Simulation summary

Q: What does PET-OMat-S+D3(BJ) (machine-learned potential) give for BiSbSeTe2 (#12)?
A: The lowest optical-branch frequency at the BZ center (negative for an imaginary mode) is 41.93 cm-1.

Task: estimate the DFT (r2SCAN) result for the (100) surface plane of AgIn (#12) (9.6 Å slab).
Answer: density of electronic states g(E) within roughly 0.2 eV on either side of the Fermi level 0.377 states/eV per atom

Task: estimate the DFT (PBEsol) result for a Bi(Mo) center in ZrMoS4 (#187) (1 of 4 replaced).
Answer: density of electronic states g(E) within roughly 0.4 eV on either side of the Fermi level 0.397 states/eV per atom

Task: estimate the DFT (PBEsol) result for a neutral Sb(Te) center (next to 4 Bi and 2 Sb) in a sheet of BiSbTe3 (20 atoms per supercell).
Answer: vertical distance between the top and bottom atoms 7.428 Å, average outward movement of the atoms coordinating the defect site -0.059 Å and greatest distance moved by any host atom 0.067 Å

Q: What does DFT (PBE) give for the (110) surface plane of IrPtCoAl3 (#99) (6.1 Å slab)?
A: The density of electronic states g(E) within roughly 0.2 eV on either side of the Fermi level is 0.735 states/eV per atom.

Q: What does DFT (PBE) give for the (001) surface plane of CdAs (#61) (8.2 Å slab)?
A: The conduction band minimum below the vacuum level is 3.88 eV.

Q: What does DFT (r2SCAN) give for a 2D slab of ordered W0.5Mo0.5S1.75Se0.25 (#6) (1 layer thick) (remark: doubtful)?
A: The conduction band minimum below the vacuum level is 3.94 eV.

Task: estimate the DFT (PBE) result for a P(C) center (next to 4 Hf and 2 Ta) in HfTa2C3 (#139) (1 of 15 replaced).
Answer: density of electronic states g(E) within roughly 0.4 eV on either side of the Fermi level 0.307 states/eV per atom

Task: estimate the DFT (PBEsol) result for Ca2Ti3O8 (#12).
Answer: D_calc 3.704 g/cm³, average nearest-neighbor distance 1.979 Å, a 11.07 Å, b 6.045 Å, lattice parameter c 5.030 Å and β (conventional cell) 110.5 deg

Q: What does DFT (PBEsol) give for the (010) surface plane of ordered In0.5Ga0.25Al0.25As (#8) (8.3 Å slab)?
A: The theoretical E_gap is 1.04 eV.

Q: What does DFT (PBEsol) give for In2AlP2Sb (#44)?
A: The a is 4.186 Å, the b is 4.228 Å and the lattice parameter c is 17.92 Å.

Task: estimate the optB88-vdW result for the (10-10) surface of wurtzite SiGe (P63mc) (10.2 Å film, hydrogen-capped) (remark: doubtful: it includes the strain energy of another functional's geometry).
Answer: E_surf with the bulk solid and H2 molecules as reference states 0.354 J/m²

Q: What does PBE+D3(BJ) give for a Pb(Sb) center (next to 3 Se and 3 Te) in ordered Sb2Se0.5Te2.5 (#12) (1 of 12 replaced)?
A: The a is 7.263 Å, the b is 4.250 Å, the lattice parameter c is 19.98 Å, the average nearest-neighbor distance at the 6-coordinate dopant site is 3.103 Å and the volume change per atom is 0.236 %.

Q: What does rev-vdW-DF2 give for a neutral V(Se) center in PtSSe (#11) (24-atom host supercell, chemical potentials taken from the elemental phases) (remark: doubtful: it includes the strain energy of another functional's geometry)?
A: The E_f is 2.00 eV.

Q: What does DFT (PBEsol) give for an As(Si) center (next to 4 Pd, 2 Pt and 2 Si) in PtPdSi2 (#26) (ε_biaxial = +2.4%, strain plane (010) in the ordered-cell basis, As doping level 25%)?
A: The a is 3.616 Å, the b is 5.990 Å, the lattice parameter c is 5.680 Å, the average nearest-neighbor distance at the 8-coordinate dopant site is 2.679 Å and the volume change per atom is 2.140 %.

In experiments on Bi2Te3 (R-3m), the electron affinity is 5.2 eV.
Q: What does PBE+D3(BJ) give for a 2D slab of dibismuth tritelluride (#166) (3-layer)?
A: The conduction band minimum below the vacuum level is 4.46 eV.